* wurtzite GaN, Sb_Ga defect, charge +1, spin 1/2, about C3v symmetry, nucleus: Ga with 4 N at 1.94 to 1.98 Å, 7.34 Å from the atom with the most spin: HSE06 (remark: the isotropic part lacks core polarization) principal ⁶⁹Ga hyperfine value (smallest in size) 6.96 MHz, principal ⁶⁹Ga hyperfine value (middle in size) 6.96 MHz, principal ⁶⁹Ga hyperfine value (largest in size) 7.71 MHz
* β-Ga2O3 in C2/m, F on O's site next to a vacancy of Ga, charge 0, spin 1, on the Ga site with 4 O at a mean 1.84 Å and the O site with 3 Ga at a mean 1.91 Å, about C1 symmetry, nucleus: Ga with 4 O at 1.83 to 1.86 Å, 6.23 Å from the atom with the most spin: HSE06 (remark: the isotropic part lacks core polarization) principal ⁶⁹Ga hyperfine value (smallest in size) -25.3 MHz, principal ⁶⁹Ga hyperfine value (middle in size) -26.9 MHz, principal ⁶⁹Ga hyperfine value (largest in size) -27.3 MHz
* InGaZnO₄ in P2/m, no. 10, Li_Zn defect, Ga and Zn ordered in rows, charge 0, spin 1/2, about C1 symmetry, nucleus: Ga with 5 O at 1.87 to 2.12 Å, 1.91 Å from the atom with the most spin: HSE06 (remark: the isotropic part lacks core polarization) principal ⁶⁹Ga hyperfine value (smallest in size) -80.7 MHz, principal ⁶⁹Ga hyperfine value (middle in size) -82.2 MHz, principal ⁶⁹Ga hyperfine value (largest in size) -84.8 MHz
* zinc-blende GaAs in F-43m, O on As's site next to a vacancy of Ga, charge -1, spin 1/2, about Cs symmetry, nucleus: Ga with 4 As at 2.46 to 2.50 Å, 2.47 Å from the atom with the most spin, mean of 2 alike: HSE06 (remark: the isotropic part lacks core polarization) principal ⁶⁹Ga hyperfine value (smallest in size) 21.6 MHz, principal ⁶⁹Ga hyperfine value (middle in size) 24.5 MHz, principal ⁶⁹Ga hyperfine value (largest in size) 57.7 MHz
* zinc-blende GaP in F-43m, no. 216, Pᵢ defect, charge 0, spin 1/2, about Cs symmetry, nucleus: Ga with 4 P at 2.24 to 2.40 Å, 2.24 Å from the atom with the most spin: HSE06 (remark: the isotropic part lacks core polarization) principal ⁶⁹Ga hyperfine value (smallest in size) -49.0 MHz, principal ⁶⁹Ga hyperfine value (middle in size) -49.3 MHz, principal ⁶⁹Ga hyperfine value (largest in size) -58.7 MHz